First-principles data

chlorinated monoclinic HfO2(-111), with 2.3 terminal Cl and 6.9 bridging Cl per nm², RuO4 adsorbed, 1.31 nm² cell
functional: r2SCAN+rVV10
remark: includes the strain of a crowded layer
closest Ru···Cl contact, Ru of the molecule to Cl of the surface: 3.58 Å
Bader charge of the adsorbate: -0.02 e